Q: What does DFT-r2SCAN give for Zr2Pd2Ga3 (C2/m)?
A: The closest Ga–Ga contact distance is 2.52 Å, the shortest Pd–Ga bond length is 2.52 Å and the shortest Zr–Pd bond length is 2.86 Å.

Task: estimate the DFT-r2SCAN result for SrRuO3 (Pnma).
Answer: shortest Ru–O bond length 1.99 Å and shortest Sr–O bond length 2.50 Å

Q: What does DFT-r2SCAN give for Pd7Bi3 (C2/m)?
A: The shortest Pd–Bi bond length is 2.79 Å and the closest Pd–Pd contact distance is 2.88 Å.

Q: What does DFT-r2SCAN give for NaHoS2 (R-3m)?
A: The shortest Ho–S bond length is 2.73 Å and the shortest Na–S bond length is 2.91 Å.

Q: What does DFT-r2SCAN give for Pd3Cu2Zn (P4/mmm)?
A: The shortest Pd–Cu bond length is 2.57 Å and the shortest Pd–Zn bond length is 2.60 Å.

Task: estimate the DFT-r2SCAN result for AuGa (Pnma).
Answer: shortest Au–Ga bond length 2.60 Å

Task: estimate the r²SCAN+U+rVV10 result for Tl6CoCl8 (R-3m).
Answer: shortest Co–Cl bond length 2.50 Å and shortest Tl–Cl bond length 3.13 Å

Task: estimate the r²SCAN+rVV10 result for ordered Hg0.5Cd0.5Te (Pnma).
Answer: shortest Cd–Te bond length 2.76 Å and shortest Hg–Te bond length 2.76 Å